Computed values

RuPt2 (space group P-3m1) | PET-OMAD-S (machine-learned potential) | bulk modulus B0 283 GPa
Ba2SrCaS4 (space group P2/m) | PET-MAD-S 1.6+D3(BJ) (machine-learned potential) | bulk modulus B0 52 GPa